Relaxed structures from a DFT study of Ge on Nb's site at the 1/2⟨111⟩ screw dislocation in Nb (Im-3m)

They can include metastable forms and reference structures, such as a clean host or a free molecule. Learned potentials proposed many of the starting structures, and made any amorphous part.

The defect in the dipole's cell (GeNb404), relaxed in PBEsol with the first 222 atoms held:
405
Lattice="20.0833 -20.8592 1.4861 20.0833 20.8592 -1.4861 0 0 8.5031" pbc="T T T"
Nb 20.99 17.399 -1.175
Nb 11.526 10.426 -0.655
Nb 15.645 8.146 -0.403
Nb 15.648 12.7 -0.422
Nb 19.699 5.807 -0.261
Nb 19.711 10.424 -0.332
Nb 19.703 15.042 -0.294
Nb 15.62 3.591 -0.241
Nb 19.57 1.177 -0.067
Nb 6.013 5.881 -0.106
Nb 19.572 19.676 -0.13
Nb 15.473 -1.025 0.122
Nb 10.142 3.651 0.221
Nb 10.147 8.156 0.206
Nb 27.484 -3.616 0.392
Nb 4.822 -1.022 0.353
Nb 14.277 5.873 0.534
Nb 14.278 10.423 0.451
Nb 18.362 8.129 0.621
Nb 18.365 12.718 0.604
Nb 22.359 15.099 0.624
Nb 8.775 1.329 0.714
Nb 4.669 3.598 0.686
Nb 18.322 17.317 0.713
Nb 31.622 -5.887 0.841
Nb 18.316 3.533 0.764
Nb 22.243 1.089 0.862
Nb 14.212 1.311 0.86
Nb 18.139 -1.093 1.017
Nb 8.76 5.883 1.038
Nb 22.065 -3.538 1.114
Nb 35.714 -3.602 1.193
Nb 3.562 -3.392 1.203
Nb 7.447 -1.036 1.178
Nb 22.019 -8.134 1.258
Nb 26.105 -5.878 1.344
Nb 12.903 8.155 1.34
Nb 12.908 12.694 1.323
Nb 26.103 -10.428 1.428
Nb 3.401 1.272 1.47
Nb 12.898 3.611 1.486
Nb 17.011 10.423 1.508
Nb 17.003 5.857 1.586
Nb 21.047 12.747 1.558
Nb 17.01 14.989 1.551
Nb 30.235 -8.16 1.673
Nb 30.24 -3.655 1.658
Nb 10.145 -1.034 1.655
Nb 20.987 3.453 1.705
Nb 20.99 17.399 1.659
Nb 16.892 1.268 1.823
Nb 7.389 3.617 1.793
Nb 20.811 -1.182 1.946
Nb 20.809 -19.681 2.008
Nb 34.369 -5.885 1.985
Nb 20.682 -5.812 2.14
Nb 24.762 -3.595 2.12
Nb 12.847 -1.041 2.131
Nb 11.53 5.879 2.225
Nb 11.526 10.426 2.18
Nb 24.733 -12.705 2.3
Nb 24.736 -8.151 2.282
Nb 2.158 -1.094 2.29
Nb 6.077 1.315 2.434
Nb 15.645 8.146 2.431
Nb 15.648 12.7 2.413
Nb 28.855 -10.43 2.534
Nb 28.852 -5.884 2.488
Nb 19.711 10.424 2.502
Nb 19.703 15.042 2.541
Nb 11.511 1.324 2.578
Nb 15.62 3.591 2.593
Nb 19.699 5.807 2.573
Nb 6.013 5.881 2.729
Nb 19.572 19.676 2.705
Nb 19.57 1.177 2.767
Nb 32.993 -3.622 2.92
Nb 23.49 -1.273 2.89
Nb 19.394 -3.457 3.008
Nb 15.473 -1.025 2.956
Nb 10.147 8.156 3.04
Nb 23.378 -5.862 3.127
Nb 10.142 3.651 3.055
Nb 23.371 -14.994 3.162
Nb 23.37 -10.428 3.205
Nb 27.484 -3.616 3.227
Nb 4.822 -1.022 3.187
Nb 14.278 10.423 3.285
Nb 27.473 -12.699 3.39
Nb 27.478 -8.159 3.373
Nb 14.277 5.873 3.369
Nb 18.365 12.718 3.439
Nb 8.775 1.329 3.548
Nb 4.669 3.598 3.52
Nb 18.362 8.129 3.456
Nb 22.359 15.099 3.459
Nb 18.322 17.317 3.547
Nb 18.316 3.533 3.599
Nb 31.622 -5.887 3.676
Nb 22.243 1.089 3.696
Nb 14.212 1.311 3.694
Nb 22.065 -3.538 3.949
Nb 18.139 -1.093 3.851
Nb 8.76 5.883 3.872
Nb 22.059 -17.322 4
Nb 35.714 -3.602 4.027
Nb 3.562 -3.392 4.038
Nb 7.447 -1.036 4.012
Nb 22.019 -8.134 4.092
Nb 26.105 -5.878 4.179
Nb 12.903 8.155 4.175
Nb 12.908 12.694 4.157
Nb 26.103 -10.428 4.262
Nb 3.401 1.272 4.305
Nb 12.898 3.611 4.321
Nb 17.011 10.423 4.342
Nb 17.003 5.857 4.421
Nb 21.047 12.747 4.392
Nb 17.01 14.989 4.386
Nb 30.235 -8.16 4.508
Nb 30.24 -3.655 4.492
Nb 10.145 -1.034 4.489
Nb 20.987 3.453 4.539
Nb 20.99 17.399 4.494
Nb 7.389 3.617 4.627
Nb 16.892 1.268 4.657
Nb 20.809 -19.681 4.843
Nb 34.369 -5.885 4.819
Nb 20.811 -1.182 4.78
Nb 20.682 -5.812 4.975
Nb 24.762 -3.596 4.954
Nb 12.847 -1.041 4.966
Nb 11.526 10.426 5.014
Nb 24.733 -12.705 5.135
Nb 24.736 -8.151 5.116
Nb 2.158 -1.094 5.124
Nb 11.53 5.879 5.059
Nb 15.648 12.7 5.247
Nb 28.852 -5.884 5.322
Nb 6.077 1.315 5.268
Nb 15.645 8.146 5.265
Nb 19.711 10.424 5.336
Nb 28.855 -10.43 5.368
Nb 11.511 1.324 5.412
Nb 15.62 3.591 5.428
Nb 19.699 5.807 5.407
Nb 19.703 15.042 5.375
Nb 19.572 19.676 5.539
Nb 19.57 1.177 5.602
Nb 6.013 5.881 5.563
Nb 23.49 -1.273 5.725
Nb 32.993 -3.622 5.755
Nb 19.394 -3.457 5.843
Nb 15.473 -1.025 5.79
Nb 10.142 3.651 5.89
Nb 10.147 8.156 5.874
Nb 23.371 -14.994 5.996
Nb 23.37 -10.427 6.039
Nb 23.378 -5.862 5.961
Nb 4.822 -1.022 6.022
Nb 27.484 -3.616 6.061
Nb 14.278 10.423 6.12
Nb 27.473 -12.699 6.225
Nb 27.478 -8.159 6.207
Nb 14.277 5.873 6.203
Nb 18.362 8.129 6.29
Nb 18.365 12.718 6.273
Nb 22.359 15.099 6.293
Nb 8.775 1.329 6.382
Nb 18.316 3.533 6.433
Nb 4.669 3.598 6.355
Nb 18.322 17.317 6.382
Nb 31.622 -5.887 6.51
Nb 22.243 1.089 6.53
Nb 14.212 1.311 6.529
Nb 18.139 -1.093 6.686
Nb 8.76 5.883 6.706
Nb 22.059 -17.322 6.834
Nb 22.065 -3.538 6.783
Nb 7.447 -1.036 6.847
Nb 22.019 -8.134 6.926
Nb 35.714 -3.602 6.861
Nb 3.562 -3.392 6.872
Nb 26.105 -5.878 7.013
Nb 12.903 8.155 7.009
Nb 12.908 12.694 6.991
Nb 26.103 -10.428 7.097
Nb 3.401 1.272 7.139
Nb 12.898 3.611 7.155
Nb 17.011 10.423 7.177
Nb 21.047 12.747 7.226
Nb 17.01 14.989 7.22
Nb 30.235 -8.16 7.342
Nb 30.24 -3.655 7.327
Nb 10.145 -1.034 7.324
Nb 17.003 5.857 7.255
Nb 20.987 3.453 7.373
Nb 16.892 1.268 7.491
Nb 7.389 3.617 7.461
Nb 20.811 -1.182 7.614
Nb 20.809 -19.681 7.677
Nb 34.369 -5.885 7.653
Nb 20.682 -5.812 7.809
Nb 24.762 -3.595 7.789
Nb 12.847 -1.041 7.8
Nb 11.53 5.879 7.894
Nb 24.733 -12.705 7.969
Nb 24.736 -8.151 7.951
Nb 2.158 -1.094 7.958
Nb 6.077 1.315 8.103
Nb 28.855 -10.43 8.202
Nb 28.852 -5.884 8.157
Nb 11.511 1.324 8.247
Nb 32.993 -3.622 8.589
Nb 23.49 -1.273 8.559
Nb 19.394 -3.457 8.677
Nb 23.371 -14.994 8.831
Nb 23.378 -5.862 8.795
Nb 23.37 -10.427 8.874
Nb 27.478 -8.159 9.042
Nb 27.473 -12.699 9.059
Nb 22.059 -17.322 9.669
Nb 27.611 10.42 -0.604
Nb 23.679 8.08 -0.379
Nb 23.69 12.775 -0.398
Nb 34.165 3.396 -0.147
Nb 30.239 1.045 0.233
Nb 30.219 5.757 0.2
Nb 36.978 -1.275 0.409
Nb 26.309 8.073 0.42
Nb 26.314 12.781 0.422
Nb 11.458 -8.112 0.644
Nb 11.462 -3.393 0.558
Nb 26.297 3.37 0.58
Nb 22.369 10.429 0.582
Nb 32.933 1.049 0.704
Nb 36.817 3.391 0.684
Nb 22.354 5.75 0.651
Nb 7.541 -5.731 0.913
Nb 32.836 5.771 0.944
Nb 26.172 -1.314 1.017
Nb 18.022 -5.758 1.226
Nb 31.606 -1.325 1.168
Nb 28.916 8.081 1.218
Nb 18.03 -15.107 1.264
Nb 22.019 -12.723 1.278
Nb 18.016 -10.426 1.302
Nb 14.086 -3.376 1.294
Nb 28.915 3.38 1.329
Nb 14.059 -8.106 1.437
Nb 24.998 10.428 1.429
Nb 14.108 -12.787 1.47
Nb 35.554 1.027 1.528
Nb 24.99 5.721 1.493
Nb 24.995 15.132 1.473
Nb 21.044 8.103 1.571
Nb 10.137 -10.46 1.674
Nb 10.15 -5.752 1.67
Nb 24.912 1.021 1.755
Nb 31.55 3.423 1.938
Nb 6.21 -3.372 2.031
Nb 31.542 8.079 1.975
Nb 16.734 -3.394 2.119
Nb 28.874 -1.321 2.125
Nb 20.682 -15.05 2.176
Nb 20.674 -10.427 2.215
Nb 27.625 10.419 2.225
Nb 16.731 -12.776 2.3
Nb 16.688 -8.088 2.265
Nb 34.301 -1.314 2.279
Nb 27.627 5.733 2.277
Nb 12.759 -5.743 2.42
Nb 38.22 1.09 2.426
Nb 23.685 8.08 2.446
Nb 23.692 12.776 2.437
Nb 12.755 -10.479 2.453
Nb 27.543 1.039 2.58
Nb 23.646 3.384 2.59
Nb 8.836 -8.081 2.711
Nb 34.17 3.38 2.689
Nb 8.834 -3.388 2.768
Nb 19.391 -17.405 3.061
Nb 19.336 -8.106 3.146
Nb 30.242 1.049 3.068
Nb 30.238 5.763 3.051
Nb 15.383 -15.122 3.248
Nb 19.336 -12.752 3.164
Nb 15.383 -5.735 3.212
Nb 36.977 -1.276 3.243
Nb 15.373 -10.443 3.284
Nb 26.295 8.072 3.265
Nb 26.316 12.775 3.259
Nb 11.461 -3.393 3.394
Nb 26.299 3.374 3.415
Nb 22.369 10.427 3.415
Nb 11.453 -8.125 3.467
Nb 32.93 1.052 3.537
Nb 36.816 3.395 3.516
Nb 22.354 5.752 3.483
Nb 7.54 -5.731 3.753
Nb 32.841 5.751 3.792
Nb 26.172 -1.314 3.851
Nb 31.607 -1.323 4.003
Nb 18.025 -15.109 4.103
Nb 22.02 -12.723 4.112
Nb 18.013 -10.424 4.142
Nb 18.02 -5.758 4.061
Nb 14.086 -3.377 4.126
Nb 28.929 8.081 4.051
Nb 28.925 3.396 4.154
Nb 14.065 -12.786 4.308
Nb 14.067 -8.087 4.275
Nb 24.987 5.715 4.324
Nb 24.998 10.432 4.26
Nb 24.996 15.131 4.308
Nb 35.556 1.023 4.362
Nb 21.039 8.103 4.405
Nb 10.155 -10.46 4.522
Nb 10.153 -5.753 4.506
Nb 24.913 1.021 4.589
Nb 31.553 3.422 4.794
Nb 6.209 -3.371 4.865
Nb 31.536 8.08 4.868
Nb 20.681 -15.048 5.012
Nb 16.735 -3.392 4.953
Nb 28.873 -1.319 4.959
Nb 16.703 -12.775 5.123
Nb 20.673 -10.428 5.051
Nb 16.687 -8.091 5.096
Nb 34.3 -1.315 5.114
Nb 27.626 5.737 5.12
Nb 27.625 10.414 5.07
Nb 12.759 -10.461 5.299
Nb 12.756 -5.742 5.253
Nb 38.221 1.089 5.26
Nb 23.689 8.08 5.282
Nb 23.691 12.773 5.269
Nb 27.543 1.046 5.414
Nb 23.646 3.385 5.423
Nb 8.846 -8.095 5.537
Nb 34.182 3.366 5.514
Nb 8.834 -3.389 5.604
Nb 19.39 -17.407 5.892
Nb 30.237 1.048 5.901
Nb 30.243 5.784 5.899
Nb 19.337 -12.752 6.001
Nb 19.336 -8.104 5.978
Nb 15.385 -5.73 6.045
Nb 15.383 -15.125 6.094
Nb 15.371 -10.441 6.128
Nb 36.976 -1.274 6.076
Nb 26.272 8.07 6.089
Nb 26.315 12.779 6.091
Nb 11.462 -3.393 6.226
Nb 26.298 3.371 6.249
Nb 11.461 -8.126 6.325
Nb 22.354 5.751 6.319
Nb 22.368 10.428 6.251
Nb 32.932 1.045 6.371
Nb 36.818 3.389 6.352
Nb 7.542 -5.735 6.587
Nb 32.861 5.741 6.64
Nb 26.172 -1.313 6.685
Nb 31.605 -1.323 6.837
Nb 18.026 -15.104 6.934
Nb 22.016 -12.723 6.945
Nb 18.021 -5.758 6.895
Nb 28.896 8.084 6.891
Nb 18.012 -10.428 6.973
Nb 14.086 -3.376 6.962
Nb 28.932 3.412 6.99
Nb 14.069 -12.787 7.147
Nb 14.078 -8.072 7.101
Nb 24.995 10.431 7.099
Nb 24.995 15.132 7.142
Nb 35.555 1.022 7.201
Nb 24.985 5.717 7.164
Nb 21.041 8.103 7.238
Nb 10.15 -5.756 7.34
Nb 10.16 -10.479 7.369
Nb 24.912 1.021 7.425
Nb 31.553 3.403 7.617
Nb 6.21 -3.373 7.699
Ge 31.553 8.07 7.67
Nb 20.682 -15.05 7.845
Nb 16.735 -3.393 7.786
Nb 28.873 -1.321 7.794
Nb 20.674 -10.426 7.884
Nb 16.689 -8.087 7.934
Nb 34.301 -1.316 7.949
Nb 16.689 -12.776 7.966
Nb 27.615 5.731 7.951
Nb 12.779 -10.454 8.148
Nb 12.76 -5.74 8.089
Nb 38.221 1.088 8.094
Nb 27.543 1.041 8.244
Nb 23.646 3.384 8.259
Nb 8.855 -8.115 8.376
Nb 8.834 -3.388 8.437
Nb 19.391 -17.406 8.727
Nb 19.344 -12.752 8.825
Nb 19.337 -8.105 8.813
Nb 15.398 -15.129 8.924
Nb 15.385 -5.731 8.885
Nb 15.387 -10.438 8.958

The defect in the dipole's cell (GeNb404), relaxed in PBEsol with the first 222 atoms held:
405
Lattice="20.0833 -20.8592 1.4861 20.0833 20.8592 -1.4861 0 0 8.5031" pbc="T T T"
Nb 34.175 3.365 -0.151
Nb 6.013 5.881 -0.106
Nb 15.473 -1.025 0.122
Nb 30.237 1.029 0.224
Nb 10.142 3.651 0.221
Nb 30.234 5.734 0.209
Nb 27.484 -3.616 0.392
Nb 11.457 -8.085 0.644
Nb 11.462 -3.385 0.558
Nb 32.935 1.031 0.701
Nb 8.775 1.329 0.714
Nb 36.821 3.387 0.676
Nb 4.669 3.598 0.686
Nb 26.17 -1.316 1.019
Nb 18.139 -1.093 1.017
Nb 32.847 5.721 0.962
Nb 8.76 5.883 1.038
Nb 22.065 -3.538 1.114
Nb 18.024 -5.757 1.225
Nb 31.607 -1.334 1.165
Nb 7.447 -1.036 1.178
Nb 18.022 -15.104 1.255
Nb 22.016 -12.722 1.275
Nb 18.009 -10.43 1.293
Nb 22.019 -8.134 1.258
Nb 26.105 -5.878 1.344
Nb 14.088 -3.372 1.294
Nb 28.92 3.38 1.321
Nb 26.103 -10.428 1.428
Nb 14.072 -8.076 1.438
Nb 14.071 -12.788 1.451
Nb 35.56 1.017 1.526
Nb 3.401 1.272 1.47
Nb 10.148 -5.739 1.67
Nb 30.24 -3.655 1.658
Nb 10.145 -1.034 1.655
Nb 7.389 3.617 1.793
Nb 20.811 -1.182 1.946
Nb 31.551 3.379 1.945
Nb 20.809 -19.681 2.008
Nb 31.542 8.079 2.007
Nb 20.682 -5.812 2.14
Nb 24.762 -3.595 2.12
Nb 16.736 -3.391 2.119
Nb 28.871 -1.329 2.136
Nb 12.847 -1.041 2.131
Nb 20.678 -15.047 2.173
Nb 20.67 -10.429 2.211
Nb 16.691 -12.777 2.273
Nb 24.733 -12.705 2.3
Nb 24.736 -8.151 2.282
Nb 16.692 -8.084 2.259
Nb 12.761 -5.727 2.421
Nb 38.224 1.089 2.424
Nb 6.077 1.315 2.434
Nb 12.764 -10.432 2.472
Nb 28.852 -5.884 2.488
Nb 27.535 1.036 2.581
Nb 11.511 1.324 2.578
Nb 34.175 3.365 2.683
Nb 6.013 5.881 2.729
Nb 8.831 -3.384 2.768
Nb 23.49 -1.273 2.89
Nb 19.394 -3.457 3.008
Nb 15.473 -1.025 2.956
Nb 30.234 5.734 3.043
Nb 19.392 -17.403 3.054
Nb 19.336 -8.107 3.14
Nb 23.378 -5.862 3.127
Nb 30.237 1.029 3.058
Nb 10.142 3.651 3.055
Nb 15.39 -15.137 3.239
Nb 23.371 -14.994 3.162
Nb 19.334 -12.752 3.156
Nb 23.37 -10.428 3.205
Nb 15.388 -5.726 3.211
Nb 27.484 -3.616 3.227
Nb 15.38 -10.431 3.275
Nb 27.473 -12.699 3.39
Nb 27.478 -8.159 3.373
Nb 11.462 -3.385 3.392
Nb 11.457 -8.085 3.478
Nb 32.935 1.031 3.535
Nb 8.775 1.329 3.548
Nb 36.821 3.387 3.51
Nb 4.669 3.598 3.52
Nb 32.847 5.721 3.796
Nb 22.065 -3.538 3.949
Nb 26.17 -1.316 3.853
Nb 18.139 -1.093 3.851
Nb 8.76 5.883 3.872
Nb 22.059 -17.322 4
Nb 31.607 -1.334 3.999
Nb 7.447 -1.036 4.012
Nb 18.022 -15.104 4.089
Nb 22.016 -12.722 4.109
Nb 18.009 -10.43 4.128
Nb 22.019 -8.134 4.092
Nb 18.024 -5.757 4.059
Nb 14.088 -3.372 4.128
Nb 26.105 -5.878 4.179
Nb 28.92 3.38 4.155
Nb 14.071 -12.788 4.286
Nb 26.103 -10.428 4.262
Nb 14.072 -8.076 4.272
Nb 3.401 1.272 4.305
Nb 35.56 1.017 4.36
Nb 10.148 -5.739 4.504
Nb 30.24 -3.655 4.492
Nb 10.145 -1.034 4.489
Nb 7.389 3.617 4.627
Nb 20.809 -19.681 4.843
Nb 20.811 -1.182 4.78
Nb 31.551 3.379 4.78
Nb 31.542 8.079 4.841
Nb 20.678 -15.047 5.007
Nb 20.67 -10.429 5.046
Nb 20.682 -5.812 4.975
Nb 24.762 -3.596 4.954
Nb 16.736 -3.391 4.953
Nb 28.871 -1.329 4.97
Nb 12.847 -1.041 4.966
Nb 16.691 -12.777 5.107
Nb 24.733 -12.705 5.135
Nb 24.736 -8.151 5.116
Nb 16.692 -8.084 5.093
Nb 12.764 -10.432 5.306
Nb 28.852 -5.884 5.322
Nb 12.761 -5.727 5.255
Nb 38.224 1.089 5.258
Nb 6.077 1.315 5.268
Nb 27.535 1.036 5.416
Nb 11.511 1.324 5.412
Nb 34.175 3.365 5.518
Nb 8.831 -3.384 5.602
Nb 6.013 5.881 5.563
Nb 23.49 -1.273 5.725
Nb 19.394 -3.457 5.843
Nb 15.473 -1.025 5.79
Nb 19.392 -17.404 5.888
Nb 30.237 1.029 5.892
Nb 10.142 3.651 5.89
Nb 30.234 5.734 5.878
Nb 23.371 -14.994 5.996
Nb 19.334 -12.752 5.99
Nb 23.37 -10.427 6.039
Nb 19.336 -8.107 5.975
Nb 23.378 -5.862 5.961
Nb 15.388 -5.726 6.045
Nb 15.39 -15.137 6.073
Nb 15.38 -10.431 6.11
Nb 27.484 -3.616 6.061
Nb 27.473 -12.699 6.225
Nb 27.478 -8.159 6.207
Nb 11.462 -3.385 6.226
Nb 11.457 -8.085 6.313
Nb 36.821 3.387 6.344
Nb 32.935 1.031 6.37
Nb 8.775 1.329 6.382
Nb 4.669 3.598 6.355
Nb 32.847 5.721 6.63
Nb 26.17 -1.316 6.688
Nb 18.139 -1.093 6.686
Nb 8.76 5.883 6.706
Nb 22.059 -17.322 6.834
Nb 22.065 -3.538 6.783
Nb 31.607 -1.334 6.833
Nb 7.447 -1.036 6.847
Nb 18.022 -15.104 6.923
Nb 22.016 -12.722 6.943
Nb 22.019 -8.134 6.926
Nb 18.024 -5.757 6.894
Nb 18.009 -10.43 6.962
Nb 26.105 -5.878 7.013
Nb 14.088 -3.372 6.962
Nb 28.92 3.38 6.99
Nb 14.071 -12.788 7.12
Nb 26.103 -10.428 7.097
Nb 14.072 -8.075 7.106
Nb 3.401 1.272 7.139
Nb 35.56 1.017 7.195
Nb 10.148 -5.739 7.339
Nb 30.24 -3.655 7.327
Nb 10.145 -1.034 7.324
Nb 7.389 3.617 7.461
Nb 20.811 -1.182 7.614
Nb 31.551 3.379 7.614
Nb 20.809 -19.681 7.677
Nb 31.542 8.079 7.675
Nb 20.678 -15.047 7.841
Nb 20.682 -5.812 7.809
Nb 24.762 -3.595 7.789
Nb 16.736 -3.391 7.787
Nb 28.871 -1.329 7.804
Nb 12.847 -1.041 7.8
Nb 16.691 -12.777 7.942
Nb 20.67 -10.429 7.88
Nb 16.692 -8.084 7.927
Nb 24.733 -12.705 7.969
Nb 24.736 -8.151 7.951
Nb 12.764 -10.432 8.14
Nb 12.761 -5.727 8.089
Nb 38.224 1.089 8.092
Nb 6.077 1.315 8.103
Nb 28.852 -5.884 8.157
Nb 11.511 1.324 8.247
Nb 27.535 1.036 8.25
Nb 8.831 -3.384 8.437
Nb 23.49 -1.273 8.559
Nb 19.392 -17.403 8.723
Nb 19.394 -3.457 8.677
Nb 23.371 -14.994 8.831
Nb 19.334 -12.752 8.824
Nb 19.336 -8.107 8.809
Nb 23.378 -5.862 8.795
Nb 15.39 -15.137 8.907
Nb 15.38 -10.431 8.944
Nb 23.37 -10.427 8.874
Nb 15.388 -5.726 8.88
Nb 27.478 -8.159 9.042
Nb 27.473 -12.699 9.059
Nb 22.059 -17.322 9.669
Nb 20.985 17.395 -1.18
Nb 11.53 10.426 -0.66
Nb 27.611 10.428 -0.588
Nb 23.666 8.089 -0.373
Nb 15.666 8.16 -0.396
Nb 15.668 12.688 -0.413
Nb 23.667 12.763 -0.388
Nb 19.699 5.83 -0.255
Nb 19.714 10.423 -0.319
Nb 19.704 15.02 -0.286
Nb 15.623 3.597 -0.236
Nb 19.572 1.18 -0.069
Nb 19.574 19.674 -0.131
Nb 10.15 8.156 0.204
Nb 36.982 -1.278 0.411
Nb 4.823 -1.022 0.351
Nb 26.301 8.074 0.444
Nb 14.268 10.424 0.436
Nb 26.301 12.781 0.431
Nb 14.282 5.878 0.538
Nb 26.292 3.369 0.584
Nb 22.363 5.736 0.642
Nb 18.382 8.161 0.643
Nb 22.342 10.425 0.598
Nb 18.384 12.688 0.626
Nb 22.364 15.114 0.612
Nb 18.324 17.312 0.715
Nb 31.624 -5.889 0.841
Nb 18.317 3.54 0.766
Nb 7.532 -5.727 0.918
Nb 22.242 1.089 0.861
Nb 14.213 1.313 0.861
Nb 35.717 -3.608 1.199
Nb 3.559 -3.395 1.199
Nb 28.922 8.079 1.237
Nb 12.909 8.157 1.337
Nb 12.913 12.693 1.321
Nb 24.978 10.426 1.449
Nb 12.898 3.613 1.489
Nb 24.989 5.725 1.501
Nb 17.008 10.425 1.507
Nb 24.986 15.128 1.473
Nb 17.014 5.879 1.595
Nb 21.044 8.106 1.571
Nb 21.045 12.743 1.555
Nb 17.02 14.971 1.562
Nb 10.146 -10.432 1.685
Nb 30.237 -8.16 1.673
Nb 20.986 3.456 1.702
Nb 20.989 17.395 1.657
Nb 24.908 1.022 1.755
Nb 16.892 1.269 1.824
Nb 34.373 -5.889 1.989
Nb 6.206 -3.373 2.029
Nb 11.533 5.882 2.225
Nb 11.531 10.425 2.18
Nb 27.616 10.428 2.239
Nb 34.306 -1.322 2.28
Nb 2.159 -1.095 2.289
Nb 27.618 5.724 2.293
Nb 15.652 8.151 2.43
Nb 15.654 12.697 2.412
Nb 23.676 12.766 2.437
Nb 28.858 -10.431 2.532
Nb 23.677 8.085 2.452
Ge 19.681 10.426 2.482
Nb 19.699 15.035 2.54
Nb 23.643 3.39 2.595
Nb 15.62 3.591 2.591
Nb 19.696 5.815 2.572
Nb 8.838 -8.083 2.709
Nb 19.573 19.674 2.704
Nb 19.571 1.18 2.767
Nb 32.993 -3.622 2.922
Nb 10.149 8.156 3.038
Nb 36.981 -1.277 3.244
Nb 4.822 -1.024 3.185
Nb 26.305 8.074 3.277
Nb 14.303 10.424 3.277
Nb 26.306 12.781 3.264
Nb 26.292 3.37 3.418
Nb 14.28 5.874 3.372
Nb 22.365 10.424 3.418
Nb 18.362 12.73 3.439
Nb 22.346 15.078 3.449
Nb 22.345 5.772 3.478
Nb 18.364 8.121 3.455
Nb 18.322 17.315 3.549
Nb 18.315 3.536 3.6
Nb 31.624 -5.889 3.676
Nb 22.241 1.09 3.695
Nb 14.212 1.312 3.697
Nb 7.532 -5.728 3.752
Nb 35.713 -3.602 4.026
Nb 3.56 -3.396 4.039
Nb 28.925 8.08 4.071
Nb 12.911 8.157 4.172
Nb 12.914 12.693 4.155
Nb 12.898 3.611 4.323
Nb 24.986 5.728 4.335
Nb 17.048 10.425 4.319
Nb 25.019 10.427 4.281
Nb 24.985 15.124 4.306
Nb 16.991 5.842 4.436
Nb 21.03 8.124 4.387
Nb 21.028 12.723 4.37
Nb 16.997 15.007 4.402
Nb 10.149 -10.432 4.52
Nb 30.236 -8.161 4.507
Nb 20.985 3.459 4.537
Nb 20.988 17.392 4.491
Nb 24.907 1.024 4.59
Nb 16.893 1.27 4.659
Nb 34.37 -5.886 4.822
Nb 6.206 -3.373 4.863
Nb 11.534 10.426 5.009
Nb 34.305 -1.321 5.116
Nb 2.158 -1.096 5.122
Nb 27.618 5.726 5.128
Nb 11.533 5.88 5.061
Nb 27.613 10.428 5.08
Nb 15.669 12.692 5.24
Nb 23.672 8.096 5.28
Nb 15.668 8.155 5.255
Nb 19.709 10.426 5.298
Nb 23.672 12.756 5.266
Nb 28.858 -10.43 5.367
Nb 23.642 3.392 5.425
Nb 15.621 3.593 5.431
Nb 19.693 5.827 5.398
Nb 19.697 15.022 5.366
Nb 8.84 -8.084 5.542
Nb 19.573 19.674 5.539
Nb 19.57 1.179 5.602
Nb 32.993 -3.622 5.757
Nb 10.15 8.157 5.872
Nb 4.822 -1.026 6.02
Nb 36.982 -1.277 6.079
Nb 26.303 8.07 6.115
Nb 14.287 10.424 6.116
Nb 26.304 12.785 6.101
Nb 14.278 5.88 6.208
Nb 26.292 3.37 6.252
Nb 22.354 5.755 6.319
Nb 18.374 8.146 6.3
Nb 22.35 10.424 6.259
Nb 18.375 12.703 6.283
Nb 22.356 15.096 6.29
Nb 18.319 3.54 6.437
Nb 18.325 17.311 6.386
Nb 31.624 -5.888 6.512
Nb 22.242 1.09 6.528
Nb 14.212 1.31 6.531
Nb 7.532 -5.729 6.587
Nb 35.714 -3.604 6.866
Nb 3.559 -3.397 6.869
Nb 28.924 8.081 6.907
Nb 12.912 8.156 7.004
Nb 12.917 12.694 6.987
Nb 24.999 10.427 7.107
Nb 24.986 15.123 7.139
Nb 12.9 3.612 7.159
Nb 24.988 5.73 7.167
Nb 21.036 8.118 7.226
Nb 17.033 10.424 7.162
Nb 21.037 12.73 7.211
Nb 17.012 14.986 7.225
Nb 30.237 -8.161 7.34
Nb 17.005 5.862 7.259
Nb 10.151 -10.432 7.353
Nb 24.909 1.02 7.424
Nb 20.983 3.456 7.369
Nb 16.892 1.271 7.494
Nb 34.37 -5.891 7.659
Nb 6.205 -3.373 7.697
Nb 11.532 5.881 7.893
Nb 34.305 -1.32 7.951
Nb 2.158 -1.095 7.956
Nb 27.617 5.723 7.962
Nb 28.856 -10.431 8.201
Nb 23.643 3.39 8.258
Nb 8.839 -8.084 8.379
Nb 32.995 -3.623 8.593
